formula, symmetry, system, theory, remark, result
(110)-oriented tetragonal SrMg2Y surface, #123, 5.6 Å film, TASK, -, density of states N(E) averaged over approximately E_F ± 0.2 eV 0.808 states/eV per atom
(10-11)-oriented trigonal MgIn6Sn2 surface, #164, 8.2 Å film, DFT (PBEsol), doubtful, density of states N(E) averaged over approximately E_F ± 0.2 eV 0.433 states/eV per atom
(110)-oriented orthorhombic LaYNiCu surface, #38, 8.5 Å film, DFT-LDA, -, density of states N(E) averaged over approximately E_F ± 0.2 eV 1.054 states/eV per atom
(0001)-oriented rhombohedral Fe6Co surface, #166, 5.7 Å film, hybrid DFT (HSE06), -, density of states N(E) averaged over approximately E_F ± 0.2 eV 0.271 states/eV per atom; spin polarization around the Fermi energy -28.46 %; maximum local spin moment 3.260 μ_B
(100)-oriented tetragonal AgCuZn2 surface, #119, 5.6 Å film, SCAN+rVV10, -, density of states N(E) averaged over approximately E_F ± 0.2 eV 0.284 states/eV per atom
SrPtCuAl5, Imm2, "(010) surface, 14.6 Å film", DFT (PBEsol), -, density of states N(E) averaged over approximately E_F ± 0.2 eV 0.322 states/eV per atom
(101)-oriented tetragonal CaMnSb2 surface, #129, 7.9 Å film, PBEsol+SOC, not the ground state, density of states N(E) averaged over approximately E_F ± 0.2 eV 0.579 states/eV per atom; maximum local spin moment 2.453 μ_B; maximum magnitude of the site-projected orbital moment 0.029 μ_B
(110)-oriented tetragonal Sc2NiAg surface, #123, 4.5 Å film, hybrid DFT (HSE06), -, density of states N(E) averaged over approximately E_F ± 0.2 eV 0.750 states/eV per atom
(001)-oriented tetragonal Ti2Rh surface, #139, 14.5 Å film, vdW-DF-C09, -, density of states N(E) averaged over approximately E_F ± 0.2 eV 1.227 states/eV per atom
(001)-oriented monoclinic TiRuO4 surface, #14, 4.9 Å film, DFT (PBEsol), -, density of states N(E) averaged over approximately E_F ± 0.2 eV 0.374 states/eV per atom
(101)-oriented tetragonal Mg8Bi surface, #139, 12.1 Å film, DFT (r2SCAN), -, density of states N(E) averaged over approximately E_F ± 0.2 eV 0.447 states/eV per atom
(100)-oriented tetragonal MgCe2Cu2 surface, #127, 7.7 Å film, DFT (PBEsol), -, density of states N(E) averaged over approximately E_F ± 0.2 eV 3.233 states/eV per atom; spin polarization around the Fermi energy 60.58 %; maximum local spin moment 0.963 μ_B
(101)-oriented tetragonal Ba2La4As3N2 surface, #139, 14.3 Å film, HISS, -, density of states N(E) averaged over approximately E_F ± 0.2 eV 0.280 states/eV per atom
(001)-oriented orthorhombic Ca3Ir2Zn3 surface, #63, 22.2 Å film, DFT (r2SCAN), -, density of states N(E) averaged over approximately E_F ± 0.2 eV 0.285 states/eV per atom
(100)-oriented tetragonal SrMg2PtGa surface, #107, 4.4 Å film, hybrid DFT (HSE06), doubtful, density of states N(E) averaged over approximately E_F ± 0.2 eV 0.428 states/eV per atom
(0001)-oriented hexagonal Ag3Te surface, #194, 7.1 Å film, r2SCAN+SOC, -, density of states N(E) averaged over approximately E_F ± 0.2 eV 0.273 states/eV per atom